amorphous 88.7SiO$_{2}$·8.2SrO·3.1Al$_{2}$O$_{3}$ by DFT-r2SCAN (remark: a learned potential made the glass) → static dielectric constant 5.23
amorphous 62.6HfO$_{2}$·22.7La$_{2}$O$_{3}$·14.7TiO$_{2}$ by DFT-r2SCAN (remark: a learned potential made the glass) → static dielectric constant 21.8
amorphous Ge50Si11S39 by DFT-r2SCAN (remark: a learned potential made the glass) → static dielectric constant 12.8
amorphous 54.3SiO$_{2}$·37MgO·8.7Al$_{2}$O$_{3}$ by DFT-r2SCAN (remark: a learned potential made the glass) → static dielectric constant 6.26
amorphous 37.1In$_{2}$O$_{3}$·14.4Ga$_{2}$O$_{3}$·27.3SnO$_{2}$·21.2ZnO by DFT-r2SCAN (remark: a learned potential made the glass) → static dielectric constant 15.8
amorphous 71.7ZnO·15.6In$_{2}$O$_{3}$·12.7SnO$_{2}$ by DFT-r2SCAN (remark: a learned potential made the glass) → static dielectric constant 14.7
amorphous 75.3SnO$_{2}$·12.4In$_{2}$O$_{3}$·12.4SiO$_{2}$ by DFT-r2SCAN (remark: a learned potential made the glass) → static dielectric constant 13.5
amorphous 84.6SnO$_{2}$·5.5Al$_{2}$O$_{3}$·4.4In$_{2}$O$_{3}$·5.5ZnO by DFT-r2SCAN (remark: a learned potential made the glass) → static dielectric constant 15.0
amorphous 60HfO$_{2}$·25ZrO$_{2}$·15SiO$_{2}$ by DFT-r2SCAN (remark: a learned potential made the glass) → static dielectric constant 17.5
amorphous 77SiO$_{2}$·23MgO by DFT-r2SCAN (remark: a learned potential made the glass) → static dielectric constant 4.63
amorphous Ge$_{32}$As$_{20}$Te$_{20}$Se$_{28}$ by DFT-r2SCAN (remark: a learned potential made the glass) → static dielectric constant 15.1
amorphous 79.6HfO$_{2}$·7.5Ta$_{2}$O$_{5}$·12.9ZrO$_{2}$ by DFT-r2SCAN (remark: a learned potential made the glass) → static dielectric constant 20.7